Computed values

Sn2Pb2Se3S [I4/mmm] | DFT (PBE) | average volume per atom 28 A^3/atom
MnLaSi [P4/nmm] | MACE-MPA-0 (machine-learned potential) | average volume per atom 21 A^3/atom